Calculated properties

* wurtzite gallium mononitride in No. 186, Si_Ga-Zn_Ga associate, charge 0, C1 symmetry, local vibrational mode: the 2nd highest of 8, mainly a stretch of N-Si: RPBE at r²SCAN's lattice (remark: may lie within the host's longitudinal optical band) harmonic wavenumber 767 cm-1
* zinc-blende gallium monoarsenide in No. 216, N_As-Sn_Ga associate, charge 0, C3v symmetry, local vibrational mode: the highest of 2, 2-fold degenerate: HSE06 at r²SCAN's lattice harmonic wavenumber (64-site cell, one k-point) 471 cm-1